At the r2SCAN+rVV10 level, C2H4 on OH/H-terminated Si(100)-(2×1), one of each per dimer, with the OH groups all on one side of the dimer row (undissociated, 0.85 molecules/nm²) (remark: not checked against measurements; at best metastable, as a reacted form is lower in r2SCAN+rVV10) shows an adsorption energy, defined as E(adsorbate/surface) − E(surface) − E(free adsorbate) of -0.31 eV.
At the RPA+rSE@PBEsol//r2SCAN+rVV10 level, HfCl4/α-cristobalite SiO2(101), surface groups: 2.4 OSiMe3 nm⁻² + 2.4 OH nm⁻² (undissociated, 0.61 molecules/nm²) (remark: not checked against measurements; distant slab atoms move, so it may depend on the cell's size; one of several forms of this termination) shows an adsorption energy, defined as E(adsorbate/surface) − E(surface) − E(free adsorbate) of -1.03 eV.
At the r2SCAN+rVV10 level, GeH4 adsorbed on the clean m-HfO2(-111) surface (undissociated, 0.76 molecules/nm²) (remark: not checked against measurements) shows an adsorption energy, defined as E(adsorbate/surface) − E(surface) − E(free adsorbate) of -0.48 eV.
At the ωB97M-V//r2SCAN+rVV10 level, MeSH adsorbed on hydroxylated α-Al2O3(0001), with 15.3 bridging OH per nm² (undissociated, 0.73 molecules/nm²) (remark: not checked against measurements) shows an adsorption energy, defined as E(adsorbate/surface) − E(surface) − E(free adsorbate) of -0.46 eV.